Computed values

wurtzite GaN (space group P63mc), B on Ga's site next to Mn on Ga's site, charge +1, C1 symmetry, local vibrational mode: the 5th highest of 10, in a phonon gap by r2SCAN (remark: its lab check passed, but had no case like this) -> ¹¹B→¹⁰B isotope shift of the harmonic frequency for the defect's B atom 2.3 1/cm